Simulation summary

formula & symmetry & case & method & remark & result \\
\hline
amorphous InGaZnO$_{4}$ at zero adsorbate coverage & - & etch step CH3Cl(g) → CH3 (on 1 O) + Cl (on 2 Zn) (CH3Cl breaking its C-Cl bond), 1.16 nm² surface cell & transition-state theory on rev-vdW-DF2//r2SCAN+rVV10 & not checked against measurements; one patch of a glass that a learned potential made & log10 of the rate of crossing the barrier in s⁻¹ (from the gas at 1 Torr, per free site, 250 °C) 4.1; log10 of the rate of crossing the barrier in s⁻¹ (from the gas at 1 Torr, per free site, 600 °C) 3.4; log10 of the rate constant of crossing the barrier in s⁻¹ (from the adsorbed state, 25 °C) 2.7; log10 of the rate constant of crossing the barrier in s⁻¹ (from the adsorbed state, 250 °C) 6.7; log10 of the rate constant of crossing the barrier in s⁻¹ (from the adsorbed state, 600 °C) 8.9 \\
(-221) twin plane in monoclinic HfO$_{2}$ & - & - & r2SCAN meta-GGA & not checked against measurements; may depend on the cell's size & work of separation 1.59 J/m² \\
the reaction CH3OH* + Br* → CH3O* + HBr* on Mo(321) & - & - & RPBE//rev-vdW-DF2 & not checked against measurements & reaction energy (each species adsorbed separately) 1.08 eV \\
acetic acid adsorbed on bare α-quartz SiO2(0001), closed by siloxane bridges & - & adsorbed as the whole molecule, 0.70 per square nanometre & r2SCAN+rVV10 & - & shortest hydrogen bond (O-H···O, from the adsorbate's H to the acceptor) 2.20 Å; largest change in C-O bond length on adsorption -0.009 Å; largest change in C-H bond length on adsorption 0.006 Å; largest change in O-H bond length on adsorption 0.004 Å \\
amorphous Si$_{3}$N$_{4}$ surface with 4.3 NH$_{2}$ nm⁻² and 4.3 NH nm⁻² & - & trimethylaluminium adsorbed, 1.16 nm² supercell & ωB97M-V//r2SCAN+rVV10 & not checked against measurements; one patch of a glass that a learned potential made; the slab has a lower form & molecular adsorption energy (negative if bound) -1.66 eV \\
Ru(0001) (clean surface) & - & reaction Hf(NMe2)4 → C8H23HfN4* + H* (by C-H scission; Hf(NMe2)4 = tetrakis(dimethylamido)hafnium), A = 1.01 nm², P = 10 Pa & transition-state theory on optB88-vdW//r2SCAN+rVV10 & r2SCAN+rVV10 missed its lab check on sticking probabilities; crowded by its periodic images & log10 of the net rate per site in s⁻¹, ignoring competing reactions (150 °C) 4.1; log10 of the net rate per site in s⁻¹, ignoring competing reactions (250 °C) 4.1; log10 of the net rate per site in s⁻¹, ignoring competing reactions (350 °C) 4.0; log10 of the net rate per site in s⁻¹, ignoring competing reactions (450 °C) 4.0 \\
gaseous InEtCl⁻ & - & singlet, anion of: chloro(ethyl)indium & ωB97X-D3(BJ) & - & In-C distance (center to ligand) 2.271 Å; In-Cl distance 2.575 Å; C-In-Cl angle 91 degrees \\
fluorinated monoclinic ZrO2(-111), with 18.0 F per nm² & - & reaction ZrBr* + F* + SiBr4(g) → ZrBr2* + SiFBr3(g) at a top Zr atom (originally bonded to already come out onto the surface, 6.4 Å from its site, and has 6 F), in a rebuilt form of the surface, 1.33 nm² cell & HSE06-D3(BJ)//r2SCAN+rVV10 & not checked against measurements; a state may be metastable; the surface has many rebuilt forms, and lower ones may exist; the surface is metastable, as it has a lower form & reaction energy of the ligand's uptake -0.30 eV \\
aqueous reaction HF + H6N2O2Si2 (SMILES O[Si]1(O)N[SiH2]N1) → SiF(OH)2(NHSiH2NH2) & - & 1 M in pure H2O, no dissociation, no explicit solvent waters & LC-ωPBE-D3(BJ)/SMD//B3LYP-D4 & checked against only a few measurements; the continuum hydrates HF too weakly & Gibbs energy of reaction at 25 °C -123.4 kJ/mol \\
a-InGaZnO (In:Ga:Zn = 1:1:2) & - & O atom (bonded to 1 Ga and 3 Zn; 2.91 Å from the defect) at interstitial H (charge -1; as H on metal; nearest metals Zn at 1.7 Å, In at 1.9 Å, Zn at 2.3 Å, Zn at 2.9 Å and Ga at 3.1 Å) & HSE06 on r2SCAN geometries & such values missed their lab check; a learned potential made the glass; usually not the lowest form at this charge; includes a lasting rearrangement of the glass; the sign means little, as η is near 1 & quadrupole coupling C_Q of ¹⁷O -1.20 MHz \\
reaction Rh(acac)(cod)(g) + 41/6 Zn(C2H5)2(g) → Rh(s) + 41/6 Zn(g) + CH2CO(g) + 56/3 C2H4(g) + CO(g) + 16/3 H2(g) & - & acac: acetylacetonate, cod: 1,5-cyclooctadiene & optB88-vdW//rev-vdW-DF2 & this method missed its lab check, putting depositions too far uphill & electronic reaction energy 18.17 eV; reaction free energy with each gas at 1 bar (200 °C) -0.27 eV; reaction free energy with each gas at 1 bar (300 °C) -3.66 eV; reaction free energy with each gas at 1 bar (400 °C) -7.02 eV \\
bare monoclinic ZrO2(-111) & - & C atom (in C9H24HfN3; bonded to 2 H, N and C; one of 3 alike) of the adsorbed product of the step Hf(NEtMe)4 → Hf(NEtMe)3* + NEtMe*, coverage 0.75 per nm² & PBEsol ΔSCF on r2SCAN+rVV10 geometries & its lab check passed, but had no case like this; the product may have lower forms & core-level C 1s binding energy (from the vacuum level of the adsorbate-free surface, calibrated to one measured line) 290.74 eV \\
H loss from cyclic CH(SiH$_{2}$)CHCHCHCH* to cyclic CH(SiH)CHCHCHCH* and adsorbed H on Si-terminated NiSi$_{2}$(111) & - & - & optB88-vdW//rev-vdW-DF2 & the same calculation in rev-vdW-DF2 missed its lab check; the saddle has no imaginary mode on a rigid slab; the barrier may be too low, as DFT didn't follow the whole path & activation barrier from the adsorbed reactant 1.02 eV \\
breakdown of CH$_{3}$NH$_{2}$ already adsorbed on Ni/Si-terminated NiSi(111) into CH$_{3}$* and NH$_{2}$* & - & - & r2SCAN+rVV10//rev-vdW-DF2 & the same calculation in rev-vdW-DF2 missed its lab check & activation barrier from the adsorbed reactant 1.70 eV; energy of the transition state relative to the gas-phase reactant 0.00 eV \\
diffusion of the Al vacancy along the Σ7 (321)[-111] symmetric tilt grain boundary in CsCl-type NiAl & - & - & RPBE & not checked against measurements & migration barrier (along [-111]) 1.22 eV; migration barrier (along [1-45]) 1.22 eV; migration barrier in the easiest direction minus the bulk's -0.43 eV; migration barrier in the easiest direction minus the bulk's, plus the segregation energy -0.86 eV \\
gas-phase dissociative ionization e⁻ + PdCp(OH) → PdCp + OH⁺ + 2 e⁻ & - & - & PBE0-D3(BJ)//ωB97X-D3(BJ) & not checked against measurements; a ground state's spin is unsure; a structure keeps a stray imaginary mode & thermochemical threshold energy at 0 K 15.66 eV \\
non-crystalline La$_{2}$Si$_{2}$O$_{7}$ & - & reaction Si-O + H2O → Si-OH + H-O of one molecule with one Si-O bond, single site picked for low TS energy, d(Si–O) = 1.59 Å, attacked Si coordination 4 O, leaving O coordination 1 Si + 2 La, angles to the bond at that O = 105°, 141° & r2SCAN+rVV10 & a learned potential made the glass; other bonds change too; the attacked bond doesn't fully break & zero-point correction to the reaction energy (from the free gas and the empty glass) 0.12 eV \\
adsorbate-free Cu(111) & - & one impact of a neutral 35 eV Ar atom, incident perpendicular to a 0 K slab, targeted 0.1 Å from the uppermost Cu atom, undeflected path passing 0.10 Å from a top Cu atom and 1.36 Å from one 2.1 Å below the top, depths positive below and negative above the uppermost host atom & r2SCAN molecular dynamics & one trajectory, not a mean & gain in potential energy (at 1 fs) -0.03 eV; gain in potential energy (at 6 fs) -0.02 eV; gain in potential energy (at 11 fs) 0.15 eV; gain in potential energy (at 16 fs) 1.35 eV; gain in potential energy (at 21.4 fs) 13.86 eV; gain in potential energy (at 23.9 fs) 22.74 eV \\
fcc-Ir(111)/rs-TaN(111)/fcc-Ir(111) with an Ta-terminated, 3-atomic-layer TaN film & - & stacking sequence from the bottom, 4:3:4 surface-cell match, coherency strain at most 0.7%, relative azimuthal rotation of close-packed rows between neighbours 30° then 30°, untwinned leads of identical orientation & RPBE & the same calculation in r2SCAN missed its lab check; an idealized interface & work of adhesion (between the TaN and the upper Ir) 5.37 J/m² \\
polar orthorhombic ZrO$_{2}$ (space group Pca2_1) with 3.12% of the cations replaced by Gd and 1.56% of the anions replaced by F & - & unstressed, disorder represented by a single Zr$_{31}$GdO$_{63}$F quasirandom cell & r2SCAN meta-GGA & not checked against measurements & lattice constant a 5.297 Å; lattice constant b 5.084 Å; lattice constant c 5.113 Å \\
aqueous [Ce(NH3)(H2O)8]⁴⁺ & - & tricapped trigonal prismatic, singlet & B3LYP-D4/C-PCM with 12 explicit outer waters & - & mean bond length from Ce to ammonia 2.519 Å; mean bond length from Ce to water 2.462 Å; number of hydrogen bonds donated to the outer waters 16; number of hydrogen bonds accepted from the outer waters 1 \\
AlN & No. 186 & ordered alloy with Sc on 1 of 2 Al sites, WZ structure, P3m1 AlScN$_{2}$ cell, charge state q = 0, Sc substituted on whole (0001) planes, tension ∥ [0001], other σ$_{ij}$ = 0 & r2SCAN meta-GGA & - & transverse strain (perpendicular to the load and to [2-1-10], at 15% tensile strain) -3.2 %; transverse strain (perpendicular to the load and to [2-1-10], at 17.5% tensile strain) -3.3 %; transverse strain (perpendicular to the load and to [2-1-10], at 20% tensile strain) -3.4 %; transverse strain (perpendicular to the load and to [2-1-10], at 22.5% tensile strain) -3.3 % \\
polar orthorhombic (Pca21) ZrO2 with Lu on 6.25% of the cation sites and Nb on 6.25% of the cation sites & - & stress-free, one quasi-random Zr28Lu2Nb2O64 cell, single domain, axis 1 the long one and 3 along the polarization as counted from fluorite & DFT-LDA & not checked against measurements & piezoelectric constant e33 -1.75 C/m²; piezoelectric constant e31 -1.31 C/m²; piezoelectric constant e32 -1.69 C/m²; piezoelectric constant e15 -0.19 C/m²; piezoelectric constant e24 0.81 C/m² \\
a Si dangling bond (backed by two Si and one O) near the interface of HfO2 on Si(001) & - & 0.6 Å into the Si from interface 2, the lower (001) face of Si against HfO2, total charge +1, reaction: Si-H → bare Si + H in a nearby bond & HISS & one path at one site in one model; the same calculation in HSE06 missed its lab check & reverse barrier 0.73 eV \\